First-principles data

DFT (LDA) predicts that TaSi2C3 [No. 119] (at the lattice parameters of TiSi2C3) has a DOS near E_F (about ±0.2 eV) of 0.356 states/eV per atom.

DFT (LDA) predicts that intermetallic Ta2WIr [No. 123] has a DOS near E_F (about ±0.2 eV) of 0.632 states/eV per atom.

DFT (r2SCAN) predicts that α′-Ag3In ((001) in-plane biaxial strain of -1.5%) has a DOS near E_F (about ±0.2 eV) of 0.282 states/eV per atom, a mean Fermi velocity ⟨v_F⟩ of 12.47 10⁵ m/s, an unscreened plasma energy averaged over polarisation directions of 8.585 eV, an intraband plasma energy for polarisation parallel to the basal plane of 8.637 eV, an unscreened plasma frequency along c of 8.478 eV and a ρ × λ (directional average) of 9.183 10⁻¹⁶ Ω m².

DFT (LDA) gives B2 RuAl [Pm-3m] (+1.6% uniaxial strain along [110]) a DOS near E_F (about ±0.2 eV) of 0.761 states/eV per atom, a mean Fermi velocity ⟨v_F⟩ of 5.732 10⁵ m/s, an unscreened plasma energy averaged over polarisation directions of 7.935 eV, a ρ × λ (directional average) of 5.497 10⁻¹⁶ Ω m², a strain energy E_s of 3.265 meV per atom and a tension-positive uniaxial stress of 4.862 GPa.

DFT-PBEsol predicts that L12 LaPd3 [Pm-3m] (-1.2% biaxial strain in the (001) plane) (remark: doubtful) has a DOS near E_F (about ±0.2 eV) of 0.245 states/eV per atom.

DFT-PBEsol gives TiTaW2 [P4mm] a DOS near E_F (about ±0.2 eV) of 1.139 states/eV per atom, a mean Fermi velocity ⟨v_F⟩ of 4.357 10⁵ m/s, a Voigt–Reuss–Hill shear modulus of 75.34 GPa, a Young's modulus E in the Hill approximation of 202.9 GPa, a second-order elastic constant C11 of 340.6 GPa and a second-order elastic constant C12 of 178.1 GPa.

vdW-DF2 predicts that α-Ti [P63/mmc] has a DOS near E_F (about ±0.2 eV) of 1.155 states/eV per atom and a mean Fermi velocity ⟨v_F⟩ of 2.433 10⁵ m/s.

DFT (r2SCAN) gives intermetallic LiPdAl2 [No. 225] a DOS near E_F (about ±0.2 eV) of 0.214 states/eV per atom and a mean Fermi velocity ⟨v_F⟩ of 11.25 10⁵ m/s.

DFT (r2SCAN) predicts that AgIn [P-3m1] has a DOS near E_F (about ±0.2 eV) of 0.320 states/eV per atom and a mean Fermi velocity ⟨v_F⟩ of 10.81 10⁵ m/s.

DFT-PBEsol gives intermetallic Hf2Cd [No. 139] a DOS near E_F (about ±0.2 eV) of 0.661 states/eV per atom, a mean Fermi velocity ⟨v_F⟩ of 3.612 10⁵ m/s, a Voigt–Reuss–Hill shear modulus of 46.50 GPa, a Young's modulus E in the Hill approximation of 120.6 GPa, a second-order elastic constant C11 of 193.4 GPa and a second-order elastic constant C12 of 27.87 GPa.

DFT (r2SCAN) gives NbSiAs [No. 129] ((001) in-plane biaxial strain of +2%) a DOS near E_F (about ±0.2 eV) of 0.234 states/eV per atom, an unscreened plasma energy averaged over polarisation directions of 2.290 eV, an intraband plasma energy for polarisation parallel to the basal plane of 2.228 eV, an unscreened plasma frequency along c of 2.408 eV, a ρ × λ (directional average) of 40.80 10⁻¹⁶ Ω m² and a resistivity–mean free path product in the basal plane of 41.80 10⁻¹⁶ Ω m².

DFT (r2SCAN) predicts that GeIn [No. 221] has a DOS near E_F (about ±0.2 eV) of 0.478 states/eV per atom, a mean Fermi velocity ⟨v_F⟩ of 12.92 10⁵ m/s, an unscreened plasma energy averaged over polarisation directions of 10.90 eV and a ρ × λ (directional average) of 6.068 10⁻¹⁶ Ω m².